Crystal & Case & Functional & Remark & log10(k$_{max}$ / s⁻¹) for total one-step unimolecular decomposition via monomers at 100 °C, with k$_{max}$ an upper bound & log10(k$_{max}$ / s⁻¹) for total one-step unimolecular decomposition via monomers at 200 °C, with k$_{max}$ an upper bound & log10(k$_{max}$ / s⁻¹) for total one-step unimolecular decomposition via monomers at 300 °C, with k$_{max}$ an upper bound & log10(k$_{max}$ / s⁻¹) for total one-step unimolecular decomposition via monomers at 400 °C, with k$_{max}$ an upper bound \\
\hline
gaseous CuCl & 10 Pa in 100 Pa of N2 & unimolecular rate theory on ωB97M(2)//PBE0-D3(BJ) & the same calculation in ωB97M-V missed its lab check on main-group rates; the vapour is mostly oligomers, which may decompose faster; faster routes may be missing & -64.3 & -47.5 & -36.6 & -29.0 \\